We ran CCSD(T)//ωB97X-D3(BJ) on the electron-induced heterolytic cleavage ReO2Br → ReOBr⁺ + O⁻ in the gas phase (remark: not checked against measurements; some of this molecule's thresholds have a large triples correction) and found that its Eth (thermochemical, 0 K) is 14.26 eV.

When the reaction of adsorbed cyclo[CH(O)CH2CH2CHCHCH] with adsorbed O to adsorbed cyclo[CH(O)CH2CHCHCHCH] and OH on Rh(111) is calculated with r2SCAN+rVV10//rev-vdW-DF2 (remark: the same calculation in rev-vdW-DF2 missed its lab check; the slab's lower magnetic state isn't used), the barrier height from the separately adsorbed reactants is 1.42 eV.

We ran HSE06 on interstitial H near the interface of amorphous HfO2 on amorphous InGa3Zn2O8 (6.3 Å into the amorphous InGa3Zn2O8 from interface 1, bonded to 1 O at charge +1, bonded to 1 Ga + 1 Zn at charge -1) (remark: one site in one model) and found that its integrated spin density in charge state +1 is 0.00 μ_B, its H–O bond length, the shortest bond of the H atom, in charge state +1 is 0.976 angstrom and its atomic charge of H in the intrinsic atomic orbital basis, charge state +1 is 0.37 e.

We ran PBEsol (partly with r2SCAN force constants) + T-matrix and Boltzmann transport on the point defect C_B in cubic boron monoarsenide (defect charge +1, concentration 1e20 cm⁻³, carrier-phonon scattering not included) (remark: the same calculation in r2SCAN missed its lab check on dopants that give free carriers) and found that its mean defect-induced phonon scattering rate at 1.5 THz is 0.0051 ns⁻¹, its mean defect-induced phonon scattering rate at 2 THz is 0.020 ns⁻¹, its mean defect-induced phonon scattering rate at 3 THz is 0.16 ns⁻¹, its mean defect-induced phonon scattering rate at 4 THz is 1.2 ns⁻¹, its mean defect-induced phonon scattering rate at 6 THz is 5.2 ns⁻¹ and its mean defect-induced phonon scattering rate at 8 THz is 6.6 ns⁻¹.

We ran r2SCAN on the point defect Rh_Ga in GaN (gallium mononitride) (spin magnetic moments of 0 and 1 μB in charge states +2 and +1, respectively) (remark: such barriers missed their lab check, and real ones can be far lower) and found that its Marcus activation energy for electron capture by the defect in charge state +2 is 0.83 eV, its classical hole trapping barrier from configuration-coordinate potential energy curves, defect charge +1 before capture is 0.00 eV and its Marcus hole-capture barrier, q = +1 is 0.00 eV.

We ran r2SCAN-D4/SMD//B3LYP-D4 with no outer waters on the aqueous conversion of [BiCl(OH)(H2O)4]⁺ (pentagonal pyramidal, singlet) to [BiCl(OH)(H2O)2]⁺ (seesaw, singlet) (any H2O consumed or released counted as liquid water) (remark: not checked against measurements) and found that its standard Gibbs free energy change at 25 °C is -0.6 kJ mol⁻¹.

We ran B2GP-PLYP-D3(BJ)//ωB97X-D3(BJ) on the gas-phase dissociative electron attachment e⁻ + c-C3F6O → C2F3O (SMILES F[C]1OC1(F)F) + CF3⁻ (parent molecule: hexafluoropropylene oxide) (remark: not checked against measurements) and found that its Eth (thermochemical, 0 K) is 2.42 eV.

When a C atom (bonded to O and 2 C, and to Co of the surface) of intact adsorbed hexafluoroacetylacetone (enol) on pristine CoSi2(111) terminated by a complete Si–Co–Si triple layer (coverage 0.91 × 10¹⁴ cm⁻²) is calculated with PBEsol ΔSCF on r2SCAN+rVV10 geometries (remark: not checked against measurements), the core-level C 1s binding-energy shift (relative to C bonded to O and 2 C in gaseous Hhfac, 1.23, 1.43 and 1.54 Å from its heavy neighbours, after adding the adsorbate-free surface's work function) is -3.26 eV.

When Hg on Zn's site at the coherent twin boundary on (111) in ZnTe (zinc telluride) (space group F-43m) (ortho-twin, in the 0 charge state) is calculated with r2SCAN, the QTAIM charge of Hg in the site adjacent to the fault plane is 0.16 e, the d_min(Hg–X) at the site nearest the fault plane, X = any neighboring atom is 2.805 angstrom, the Q_Bader(Hg), far from the fault is 0.16 e, the shortest bond length of Hg in the bulk-like region away from the fault is 2.802 angstrom and the ΔV_rel at a site remote from the fault plane is 12.3 Å3.

When the reaction O-H* + Ru(PhEt)(Et-chd) → O-Ru(Et-chd)(PhEt·H)* (Ru(PhEt)(Et-chd) = (1-ethyl-1,4-cyclohexadiene)(ethylbenzene)ruthenium) on amorphous HfO2 with 6.7×10¹⁴ OH/cm² (1.19 nm² surface unit cell, gas-phase pressure of 10 Pa) is calculated with transition-state theory on rev-vdW-DF2//r2SCAN+rVV10 (remark: this method missed its lab check on sticking probabilities; a lower path may exist; crowded by its periodic images; one patch of a glass that a learned potential made; with estimated vibrations), the common logarithm of the forward reaction rate coefficient (per second, from the adsorbed state) at 250 °C is -6.4.

We ran HISS on interstitial O in amorphous In-Ga oxide (In:Ga = 1:2) (at a site where it rests at charge 0 as a peroxide ion, with O bonded to Ga at 1.95 Å, In at 2.20 Å, and O bonded to Ga at 2.02 Å, In at 2.17 Å) (remark: a learned potential made the glass; not checked against measurements, and a related check on crystals missed; one site in one model) and found that its charge-state transition level (0/-2) under the CBM is 1.52 eV and its charge-state transition level (0/-2) referenced to the VBM is 2.36 eV.

When Ni(CO)4 adsorbed on bare NiSi(010), in the setting Pnma, whose b is the shortest axis (coverage 0.89 per nm², intact) is calculated with r2SCAN+rVV10 (remark: not checked against measurements; partly dissociated, with a bond stretched by over 18%; the thin slab distorts; the surface is metastable, as it has a lower form; at best metastable, as a reacted form is lower in r2SCAN+rVV10), the adsorption energy, defined as E(adsorbate/surface) − E(surface) − E(free adsorbate) is -1.77 eV.